Calculated properties

formula	system	functional	result
the third transition state in the aqueous cleavage of the Si-O bond of SiF3-OSi(OH)3 (a cluster model of SiO2) by acetic acid	3 further explicit waters, etchant at 1 mol/L, associative path; at this point: Si-O breaks and H transfer	ωB97M-V/SMD//B3LYP-D4	Wiberg bond order (WBO) of the silicon–oxygen bond to the leaving group 0.04; intrinsic atomic orbital (IAO) charge on the Si center 2.02 e; q_IAO(leaving O) -0.92 e
second transition state in the aqueous cleavage of the Si-O bond of SiF3-OPO(OH)2 (a cluster model of phosphosilicate glass) by H3PO4	3 further explicit waters, etchant at 1 mol/L, associative path; at this point: Si-O breaks and 2 H transfers	ωB97M-V/SMD//B3LYP-D4	Wiberg bond order (WBO) of the silicon–oxygen bond to the leaving group 0.22; intrinsic atomic orbital (IAO) charge on the Si center 2.08 e; q_IAO(leaving O) -0.98 e
intermediate 2 for H3O⁺-promoted hydrolysis of the Si–O bond of SiF3–OSiH3, a cluster model of SiO2, in water	6 further explicit waters, etchant at 1 mol/L, associative path; at this point: adduct	ωB97M-V/SMD//B3LYP-D4	Wiberg bond order (WBO) of the silicon–oxygen bond to the leaving group 0.65; intrinsic atomic orbital (IAO) charge on the Si center 2.01 e; q_IAO(leaving O) -1.00 e
second transition state in the aqueous cleavage of the Si-O bond of Si-OH at a corner of the cube Si8O12, whose other corners bear H (a cluster model of SiO2) by OH⁻	3 further explicit waters, etchant at 1 mol/L, associative path; at this point: Si-O breaks and H transfer	ωB97M-V/SMD//B3LYP-D4	Wiberg bond order (WBO) of the silicon–oxygen bond to the leaving group 0.19; intrinsic atomic orbital (IAO) charge on the Si center 1.91 e; q_IAO(leaving O) -0.91 e
second transition state in the aqueous cleavage of the Si-O bond of Si(OH)3-OAs(OH)2 (a cluster model of arsenic-doped oxide) by H3PO4 with H3O⁺	3 further explicit waters, etchant at 1 mol/L, its parts already together, associative path; at this point: Si-O breaks and 2 H transfers	ωB97M-V/SMD//B3LYP-D4	Wiberg bond order (WBO) of the silicon–oxygen bond to the leaving group 0.49; intrinsic atomic orbital (IAO) charge on the Si center 1.87 e; q_IAO(leaving O) -0.84 e
the first intermediate in the aqueous cleavage of the Si-O bond of SiF3-OSi(OH)3 (a cluster model of SiO2) by HF	1 further explicit water, etchant at 1 mol/L, associative path; at this point: adduct	ωB97M-V/SMD//B3LYP-D4	Wiberg bond order (WBO) of the silicon–oxygen bond to the leaving group 0.67; intrinsic atomic orbital (IAO) charge on the Si center 2.07 e; q_IAO(leaving O) -1.03 e
first transition state in the aqueous cleavage of the Si-O bond of Si(OH)3-OH by water	2 further explicit waters, in pure water, associative path; at this point: Si-O forms and 2 H transfers	ωB97M-V/SMD//B3LYP-D4	Wiberg bond order (WBO) of the silicon–oxygen bond to the leaving group 0.60; intrinsic atomic orbital (IAO) charge on the Si center 1.87 e; q_IAO(leaving O) -0.86 e; bond order (Wiberg) of the nascent Si–O bond 0.52
the second transition state in the aqueous cleavage of the Si-O bond of SiF3-OSiH3 (a cluster model of SiO2) by HF2⁻	no further explicit waters, etchant at 1 mol/L, associative path; at this point: Si-F forms and H transfer	ωB97M-V/SMD//B3LYP-D4	Wiberg bond order (WBO) of the silicon–oxygen bond to the leaving group 0.45; intrinsic atomic orbital (IAO) charge on the Si center 2.03 e; q_IAO(leaving O) -0.93 e; bond order (Wiberg) of the nascent Si–F bond 0.22